{"formula": "bare W(110)", "case": "surface W atom (bonded to 10 W, and to Co of the adsorbate; level with the adsorbate-free surface's top heavy atom; one of 4 alike) beside the adsorbed product of the step CoCp2 → Co(C5H5)* + C5H5*, coverage 0.88 per nm²", "xc": "r²SCAN+rVV10", "remark": "the product may have lower forms", "shortest bond length W-W [Å]": 2.72, "longest bond length W-W [Å]": 3.25, "bond length W-Co (to the adsorbate) [Å]": 2.37}